Simulation summary

Nb<sub>12</sub>Sn<sub>3</sub>Bi (No. 47) was studied in r²SCAN, where its NN Nb–Nb separation equals 2.59 Å, its minimum Nb–Sn interatomic distance equals 2.94 Å and its minimum Nb–Bi interatomic distance equals 2.98 Å. Within r²SCAN, Mg<sub>6</sub>Pt<sub>5</sub>Au (No. 65) is found to have an unscreened Drude plasma energy of 6.98 eV, a smallest principal Drude plasma energy ħω_p of 6.36 eV, a lowest bulk plasmon energy of 15.90 eV, a LSPR quality factor −ε′/ε″ (λ = 633 nm) of 0.50, a total solar absorptance of an opaque surface of 29 % and a daylight transmission at 10 nm thickness of 26 %.